First-principles data

## amorphous Si3N4 surface with 4.3 NH2 nm⁻² and 4.3 NH nm⁻², reaction PH2(tBu) → C4H10P* + H* (by P-H scission, with the H going to the surface's N, opening one of the surface's Si-N bonds; PH2(tBu) = (tert-butyl)phosphine), supercell area 1.16 nm², p_gas = 10 Pa
transition-state theory on r²SCAN+rVV10 results
remark: this method missed its lab check on sticking probabilities; its edge-sharing tetrahedra may be unusually reactive; one patch of a glass that a learned potential made; the slab has a lower form
Arrhenius activation energy of the reaction from the adsorbed state (250 °C): 1.81 eV
log10 of the prefactor of the reaction from the adsorbed state in s⁻¹ (250 °C): 11.4
log10 of the rate constant of the reaction from the adsorbed state in s⁻¹ (250 °C): -6.1
log10 of the reverse rate constant in s⁻¹ (250 °C): 4.0
log10 of the forward rate per site in s⁻¹, ignoring the reverse reaction (250 °C): -13.8

## Cu2O(100) model of the Cu native oxide, with 5.6 bridging OH sites per nm², reaction O-H* + MoCl5 → O-MoCl4* + HCl at a full inhibitor layer of (dimethylamino)trimethylsilane (bound by SiMe3(NMe2) + H* → SiC3H9* + C2H7N; 2.8 per nm²), less one molecule per cell,, supercell area 1.43 nm², p_gas = 10 Pa
transition-state theory on HSE06-D3(BJ)//r²SCAN+rVV10 results
remark: not checked against measurements; its electronic state is in doubt; with estimated vibrations
Arrhenius activation energy of the reaction from the adsorbed state (400 °C): 1.01 eV
log10 of the rate constant of the reaction from the adsorbed state in s⁻¹ (400 °C): 5.3
log10 of the reverse rate constant in s⁻¹ (400 °C): 8.7
log10 of the reaction probability per collision (400 °C): 0.0

## methylated amorphous SiO2 as a model for SiOCH, with 2.8 Si–CH3 nm⁻² and 1.4 OH nm⁻², reaction O-H* + Ru(PhEt)(Et-chd) → O-Ru(PhEt)(Et-chd·H)* (Ru(PhEt)(Et-chd) = (1-ethyl-1,4-cyclohexadiene)(ethylbenzene)ruthenium) at a full inhibitor layer of acetic acid (bound by AcOH + OH* → C2H3O2* + H2O; 0.7 per nm²), supercell area 1.45 nm², p_gas = 10 Pa
transition-state theory on ωB97M-V//r²SCAN+rVV10 results
remark: not checked against measurements; crowded by its periodic images; one patch of a glass that a learned potential made; the slab may have a lower form; with estimated vibrations
Arrhenius activation energy of the reaction from the adsorbed state (250 °C): 1.93 eV
log10 of the rate constant of the reaction from the adsorbed state in s⁻¹ (250 °C): -5.9
log10 of the forward rate per site in s⁻¹, ignoring the reverse reaction (250 °C): -13.3

## bare Ru(0001) slab, reaction [C2F3O2]* + Ru(tmm)(CO)3 → [C2F3O2]Ru(tmm)(CO)2* + CO (Ru(tmm)(CO)3 = tricarbonyl(trimethylenemethane)ruthenium) at a full inhibitor layer of CF3COOH (bound by CF3COOH → C2O2F3* + ½ H2; 6.3 per nm²), supercell area 1.57 nm², p_gas = 10 Pa
transition-state theory on rev-vdW-DF2//r²SCAN+rVV10 results
remark: not checked against measurements; a higher saddle may lie on the way; a spectator ligand has slipped on or left its metal; with estimated vibrations
Arrhenius activation energy of the reaction from the adsorbed state (250 °C): 3.23 eV
log10 of the rate constant of the reaction from the adsorbed state in s⁻¹ (250 °C): -18.6
log10 of the reverse rate constant in s⁻¹ (250 °C): 7.1
log10 of the reaction probability per collision (250 °C): -34.7

## non-crystalline HfO2 with 6.7 surface OH groups per square nanometer, reaction MoCl5 → MoCl4* + Cl*, supercell area 1.19 nm², p_gas = 10 Pa
transition-state theory on r²SCAN+rVV10 results
remark: this method missed its lab check on sticking probabilities; includes a rearrangement of the surface; one patch of a glass that a learned potential made; other bonds change too
Arrhenius activation energy of the reaction from the adsorbed state (250 °C): 0.35 eV
log10 of the prefactor of the reaction from the adsorbed state in s⁻¹ (250 °C): 12.0
log10 of the rate constant of the reaction from the adsorbed state in s⁻¹ (250 °C): 8.6

## bare W(110) slab, reaction [C6H5N]H* + Hf(OiPr)4 → [C6H5N]Hf(OiPr)3* + iPrOH (Hf(OiPr)4 = tetraisopropoxohafnium) at a full inhibitor layer of aniline (bound by aniline → C6H6N* + ½ H2; 2.0 per nm²), supercell area 1.48 nm², p_gas = 10 Pa
transition-state theory on optB88-vdW//r²SCAN+rVV10 results
remark: not checked against measurements; with estimated vibrations
Arrhenius activation energy of the reaction from the adsorbed state (250 °C): 0.72 eV
log10 of the rate constant of the reaction from the adsorbed state in s⁻¹ (250 °C): 6.1
log10 of the reverse rate constant in s⁻¹ (250 °C): 11.7
log10 of the reaction probability per collision (250 °C): 0.0

## native oxide of Co metal (wurtzite CoO(0001) model, 5.7 bridging OH groups per nm²), reaction C6H6N* + H2 → aniline + H* at a full inhibitor layer of aniline (bound by aniline + OH* → C6H6N* + H2O; 3.6 per nm²), supercell area 1.40 nm², p_gas = 10 Pa
transition-state theory on optB88-vdW//r²SCAN+rVV10 results
remark: r2SCAN+rVV10 missed its lab check on layers' densities and losses; includes a rearrangement of the surface; the reference surface relaxed to a lower form; the surface rearranged as it relaxed; this method nearly closes the oxide's gap
Arrhenius activation energy of the reaction from the adsorbed state (250 °C): 0.58 eV
log10 of the rate constant of the reaction from the adsorbed state in s⁻¹ (250 °C): 5.5

## bare Mo(110) slab, reaction HfCl4 → HfCl3* + Cl* at a full inhibitor layer of (dimethylamino)trimethylsilane (bound by SiMe3(NMe2) → SiC5H14N* + ½ H2; 2.0 per nm²), less one molecule per cell,, supercell area 1.54 nm², p_gas = 10 Pa
transition-state theory on rev-vdW-DF2//r²SCAN+rVV10 results
remark: not checked against measurements; with estimated vibrations
Arrhenius activation energy of the reaction from the adsorbed state (250 °C): 0.16 eV
log10 of the rate constant of the reaction from the adsorbed state in s⁻¹ (250 °C): 11.5
log10 of the reverse rate constant in s⁻¹ (250 °C): 11.8
log10 of the forward rate per site in s⁻¹, ignoring the reverse reaction (250 °C): 4.1

## bare Cu(111) slab, reaction RuO4 → RuO3* + O* at a full inhibitor layer of methanethiol (bound by MeSH → CH3S* + ½ H2; 6.1 per nm²), less one molecule per cell,, supercell area 1.48 nm², p_gas = 10 Pa
transition-state theory on rev-vdW-DF2//r²SCAN+rVV10 results
remark: not checked against measurements; an unconfirmed saddle; the inhibitors move aside, over an unknown barrier; with estimated vibrations
Arrhenius activation energy of the reaction from the adsorbed state (250 °C): 0.95 eV
log10 of the rate constant of the reaction from the adsorbed state in s⁻¹ (250 °C): 4.0
log10 of the reverse rate constant in s⁻¹ (250 °C): 12.1
log10 of the forward rate per site in s⁻¹, ignoring the reverse reaction (250 °C): 3.8

## clean TiN(100) surface, reaction TiCl4 → TiCl3* + Cl*, supercell area 1.16 nm², p_gas = 10 Pa
transition-state theory on r²SCAN+rVV10 results
remark: this method missed its lab check on sticking probabilities; a structure isn't fully relaxed; the path was followed in a higher electronic state
Arrhenius activation energy of the reaction from the adsorbed state (250 °C): 1.26 eV
log10 of the prefactor of the reaction from the adsorbed state in s⁻¹ (250 °C): 13.4
log10 of the rate constant of the reaction from the adsorbed state in s⁻¹ (250 °C): 1.3
log10 of the reverse rate constant in s⁻¹ (250 °C): 9.8
log10 of the forward rate per site in s⁻¹, ignoring the reverse reaction (250 °C): 1.3

## amorphous MoO3 slab with a surface OH density of 4.1 per nm², modeling the native oxide on molybdenum, reaction [C2H3O2]* + HfCl4 → Cl* + [C2H3O2]HfCl3* at a full inhibitor layer of acetic acid (bound by AcOH + OH* → C2H3O2* + H2O; 4.1 per nm²), supercell area 1.46 nm², p_gas = 10 Pa
transition-state theory on ωB97M-V//r²SCAN+rVV10 results
remark: not checked against measurements; a lower path may exist; a structure isn't fully relaxed; from a constrained structure, not a true saddle; one patch of a glass that a learned potential made; other bonds change too; the reference layer relaxed to a lower form; with estimated vibrations
Arrhenius activation energy of the reaction from the adsorbed state (250 °C): 0.86 eV
log10 of the rate constant of the reaction from the adsorbed state in s⁻¹ (250 °C): 4.8
log10 of the forward rate per site in s⁻¹, ignoring the reverse reaction (250 °C): 3.4

## Si(100)-(2×1):Cl with one Cl per dimer atom, reaction Cl* + B2H6 → H* + B2H5Cl, supercell area 1.18 nm², p_gas = 10 Pa
transition-state theory on ωB97M-V//r²SCAN+rVV10 results
remark: r2SCAN+rVV10 missed its lab check on sticking probabilities
Arrhenius activation energy of the reaction from the adsorbed state (250 °C): 1.99 eV
log10 of the rate constant of the reaction from the adsorbed state in s⁻¹ (250 °C): -8.0
log10 of the reverse rate constant in s⁻¹ (250 °C): -5.5
log10 of the reaction probability per collision (250 °C): -21.2

## hydroxylated monoclinic ZrO2(-111) with 4.5 bridging OH nm⁻², reaction O-H* + Ru(EtCp)2 → O-Ru(EtCp)* + EtCpH (Ru(EtCp)2 = bis(ethylcyclopentadienyl)ruthenium) at a full inhibitor layer of trimethoxy(propyl)silane (bound by Si(nPr)(OMe)3 + H* → SiC5H13O2* + CH4O; 2.3 per nm²), less one molecule per cell,, supercell area 1.33 nm², p_gas = 10 Pa
transition-state theory on optB88-vdW//r²SCAN+rVV10 results
remark: not checked against measurements; with estimated vibrations
Arrhenius activation energy of the reaction from the adsorbed state (250 °C): 2.88 eV
log10 of the rate constant of the reaction from the adsorbed state in s⁻¹ (250 °C): -15.3
log10 of the reverse rate constant in s⁻¹ (250 °C): 8.2
log10 of the reaction probability per collision (250 °C): -20.7

## non-crystalline Al2O3 with 7.2 surface OH groups per square nanometer, reaction O-H* + MoO2Cl2 → O-MoO2Cl* + HCl at a full inhibitor layer of butylamine (bound by BuNH2 + OH* → C4H10N* + H2O; 3.6 per nm²), less one molecule per cell,, supercell area 1.11 nm², p_gas = 10 Pa
transition-state theory on rev-vdW-DF2//r²SCAN+rVV10 results
remark: not checked against measurements; an unconfirmed saddle; one patch of a glass that a learned potential made; the slab has a lower form; with estimated vibrations
Arrhenius activation energy of the reaction from the adsorbed state (400 °C): 0.69 eV
log10 of the rate constant of the reaction from the adsorbed state in s⁻¹ (400 °C): 8.1
log10 of the reverse rate constant in s⁻¹ (400 °C): 8.9
log10 of the reaction probability per collision (400 °C): -2.0

## amorphous Si2N2O surface model with NH2, OH and NH groups at respective areal densities of 1.7, 3.4 and 3.4 nm⁻², reaction O-H* + SiH3Me → O-SiH2Me* + H2 (SiH3Me = methylsilane), supercell area 1.18 nm², p_gas = 10 Pa
transition-state theory on ωB97M-V//r²SCAN+rVV10 results
remark: r2SCAN+rVV10 missed its lab check on sticking probabilities; its edge-sharing tetrahedra may be unusually reactive; one patch of a glass that a learned potential made; the slab has a lower form
Arrhenius activation energy of the reaction from the adsorbed state (250 °C): 1.40 eV
log10 of the rate constant of the reaction from the adsorbed state in s⁻¹ (250 °C): -2.1
log10 of the reverse rate constant in s⁻¹ (250 °C): -8.8
log10 of the reaction probability per collision (250 °C): -14.0

## non-crystalline TiO2 with 4.1 surface OH groups per square nanometer, reaction O-H* + MoCl5 → O-MoCl4* + HCl at a full inhibitor layer of trimethoxy(propyl)silane (bound by Si(nPr)(OMe)3 + H* → SiC5H13O2* + CH4O; 2.0 per nm²), less one molecule per cell,, supercell area 1.46 nm², p_gas = 10 Pa
transition-state theory on r²SCAN+rVV10 results
remark: not checked against measurements; one patch of a glass that a learned potential made; with estimated vibrations
Arrhenius activation energy of the reaction from the adsorbed state (400 °C): 1.11 eV
log10 of the prefactor of the reaction from the adsorbed state in s⁻¹ (400 °C): 13.2
log10 of the rate constant of the reaction from the adsorbed state in s⁻¹ (400 °C): 4.9
log10 of the reverse rate constant in s⁻¹ (400 °C): 8.3
log10 of the reaction probability per collision (400 °C): -2.1

## unpassivated, adsorbate-free p(2x2) Si0.5Ge0.5(100) with buckled surface dimers, reaction Ge2H6 → GeH2(GeH3)* + H*, supercell area 1.22 nm², p_gas = 10 Pa
transition-state theory on optB88-vdW//r²SCAN+rVV10 results
remark: r2SCAN+rVV10 missed its lab check on sticking probabilities; a lower path may exist; one random arrangement of the alloy
Arrhenius activation energy of the reaction from the adsorbed state (250 °C): 0.24 eV
log10 of the rate constant of the reaction from the adsorbed state in s⁻¹ (250 °C): 9.3
log10 of the reverse rate constant in s⁻¹ (250 °C): -1.7
log10 of the forward rate per site in s⁻¹, ignoring the reverse reaction (250 °C): 3.3

## non-crystalline Ta2O5 with 4.7 surface OH groups per square nanometer, reaction C5H13O3Si* + H2 → C5H14O3Si + H* at a full inhibitor layer of trimethoxy(propyl)silane (bound by Si(nPr)(OMe)3 + H* → SiC5H13O2* + CH4O; 1.6 per nm²), supercell area 1.27 nm², p_gas = 10 Pa
transition-state theory on r²SCAN+rVV10 results
remark: this method missed its lab check on layers' densities and losses; one patch of a glass that a learned potential made; the slab has a lower form; with estimated vibrations
Arrhenius activation energy of the reaction from the adsorbed state (250 °C): 1.83 eV
log10 of the prefactor of the reaction from the adsorbed state in s⁻¹ (250 °C): 11.8
log10 of the rate constant of the reaction from the adsorbed state in s⁻¹ (250 °C): -5.8
Arrhenius activation energy of desorption of the gaseous product (250 °C): 1.15 eV
log10 of the prefactor of desorption of the gaseous product in s⁻¹ (250 °C): 20.6
log10 of the rate constant of desorption of the gaseous product in s⁻¹ (250 °C): 9.6